RPBE gives PbAl₂HfO₆ [P4/mmm] (at p = 6 GPa) (remark: doubtful) a hole mass (harmonic mean over directions) of 2.252 m_e.
DFT (PBE) predicts that a sheet of MoS2 has a lowest optical phonon at the zone centre (negative if imaginary) of 276.5 cm⁻¹.
DFT (PBEsol) predicts that ordered BeZn₀.₅Cd₀.₅O₂ [Pm] has a shortest distance from Be to its first shell of neighbours of 1.571 Å and a longest distance from Be to its first shell of neighbours of 1.762 Å.
PET-OMat-S (machine-learned potential) predicts that TaMoRu₂Co₂ [Imm2] has a lowest optical phonon at the zone centre (negative if imaginary) of -87.39 cm⁻¹.